| compound | symmetry | system | theory | isomer shift against NpAl2 (Np) [mm/s] |
|---|---|---|---|---|
| AgCuNpCl6 | P-31c | 237Np Mössbauer spectrum | r²SCAN+rVV10 | -2 |
| Rb3U2NpSe6 | C2/m | 237Np Mössbauer spectrum | r²SCAN+rVV10 | 26 |